Simulation summary

| compound | symmetry | system | theory | calculated E_gap [eV] |
|---|---|---|---|---|
| trigonal Pt2Si3C3Sn2 | P3m1 | +2.4% biaxial strain in the (11-20) plane | optB88-vdW | 0.00 |